Task: estimate the r²SCAN result for Heusler Cu2ZrAl (Fm-3m) (remark: not checked against measurements).
Answer: share of the projected density of states at the Fermi level (Cu p orbitals) 6 % and share of the projected density of states at the Fermi level (Cu d orbitals) 15 %

Q: What does r²SCAN give for cubic Al$_{2}$IrLi (Fm$\bar{3}$m) (remark: not checked against measurements)?
A: The share of the projected density of states at the Fermi level (Li s orbitals) is 1 %, the share of the projected density of states at the Fermi level (Li p orbitals) is 2 %, the share of the projected density of states at the Fermi level (Ir s orbitals) is 2 %, the share of the projected density of states at the Fermi level (Ir p orbitals) is 4 %, the share of the projected density of states at the Fermi level (Ir d orbitals) is 32 % and the share of the projected density of states at the Fermi level (Al s orbitals) is 3 %.